[PBEsol ΔSCF on r2SCAN+rVV10 geometries] NH2/NH-terminated β-Si3N4(0001) with 6.0 NH2 nm⁻² and 6.0 NH nm⁻², C atom (in a molecule with no bond to the surface; bonded to 3 H and C; one of 2 alike) of intact adsorbed Ru(EtCp)2, adsorbate coverage of 0.67 per nm² (remark: not checked against measurements): core-level C 1s binding-energy shift (relative to C bonded to 3 H and C in gaseous Ru(EtCp)2) = -1.19 eV
[RPBE ΔSCF on r2SCAN+rVV10 geometries] O(2×2)/Ru(0001) surface with hcp-site O at 1/4 ML coverage, C atom (bonded to 2 H, N and C; C-N 1.40 Å, C-C 1.52 Å; one of 3 alike) of intact adsorbed Hf(NEt2)4, adsorbate coverage of 0.57 per nm² (remark: not checked against measurements): core-level C 1s binding-energy shift (relative to C bonded to 2 H, N and C in gaseous Hf(NEt2)4, a mean over 8 such atoms, after adding the adsorbate-free surface's work function) = -0.44 eV
[PBEsol ΔSCF on r2SCAN+rVV10 geometries] low-quartz SiO2(0001), bare, siloxane-terminated, C atom (bonded to 3 H and Al; one of 2 alike) of intact adsorbed AlMe2(OiPr), adsorbate coverage of 0.70 per nm² (remark: not checked against measurements): C 1s XPS chemical shift vs. gas-phase DMAI (its C bonded to 3 H and Al) = -0.61 eV
[HSE06 ΔSCF on r2SCAN+rVV10 geometries] bare monoclinic-phase HfO2 (001) substrate, C atom (bonded to 2 H, C and Zn, and to Hf of the surface) of intact adsorbed ZnEt2, adsorbate coverage of 0.95 per nm² (remark: not checked against measurements; the surface is metastable, as it has a lower form): C 1s chemical shift relative to C bonded to 2 H, C and Zn in gas-phase Zn(C2H5)2 = -0.06 eV